With r2SCAN meta-GGA, we obtain for CaCuPb3 [Pm-3m] a highest vibration at Γ, without the longitudinal shift of 180 cm⁻¹ and a lowest optical vibration of -59 cm⁻¹.
With DFT (PBE), we obtain for L10 TaIr a lowest plasma frequency of any direction of 7.39 eV, a highest plasma frequency of any direction of 7.43 eV, a root-mean-square Fermi velocity of 6.85 10⁵ m/s, a resistivity times mean free path of 6.4 10⁻¹⁶ Ω m², a resistivity times mean free path, along the best axis of 6.3 10⁻¹⁶ Ω m² and a resistivity times mean free path, along the worst axis of 6.8 10⁻¹⁶ Ω m².
With r2SCAN meta-GGA, we obtain for AuScO2 [#166] a density of 8.24 g/cm³, an energy above competing phases of 13 meV/atom and a cohesive energy of 5.71 eV/atom.
Calculations on K4HfTiO6 [#8] with r2SCAN meta-GGA yield an electronic permittivity by r2SCAN of 2.99.
Calculations on OsBeGe [#107] with a learned potential, which relaxed it where DFT didn't yield a volume, as a learned potential alone relaxes it of 12.01 Å³ per atom, a formation energy, as a learned potential alone relaxes it of -0.204 eV per atom and an energy above rivals, as a learned potential alone relaxes it of -14 meV per atom.
With r2SCAN+rVV10, we obtain for Na4In2H [#65] a width of the clear window above the lowest plasmon of 0.00 eV, a width of the hyperbolic range of photon energy of 0.00 eV, a chroma C* of 9, a lightness L* of 69, a redness a* of -4 and a yellowness b* of -8.
With r2SCAN+rVV10, we obtain for ZnAs2 [#98] a density of 5.65 g/cm³, an energy above competing phases of 66 meV/atom and a cohesive energy of 2.74 eV/atom. Measurements on ZnAs2 (P21/c) find a density of 5.08 g/cm³.
With r2SCAN+rVV10, we obtain for K2NbO3Cl [#39] a density of 3.56 g/cm³, an energy above competing phases of 91 meV/atom and a cohesive energy of 5.22 eV/atom.